DFT results

| Formula | Symmetry | Case | Method | Remark | Isotropic ²⁹Si hyperfine coupling a [MHz] | Axial ²⁹Si hyperfine coupling b (A∥ = a + 2b) [MHz] |
|---|---|---|---|---|---|---|
| 4H-SiC | P63mc | Be on C's site, 4H polytype, charge +3, spin 1/2, on the quasi-cubic site of C, about C1 symmetry, nucleus: Si with 4 C at 1.87 to 1.89 Å, 3.07 Å from the atom with the most spin | PBEsol on HSE06 geometries | the isotropic part lacks core polarization | -33.6 | -0.77 |